{"formula": "LiMo2NaO6", "sg": "R32", "xc": "DFT-PBEsol", "remark": "doubtful: the cell and its end members may not have kept one structure", "energy of mixing from NaMoO3 and LiMoO3 in the R-3c structure [meV/atom]": 18.66}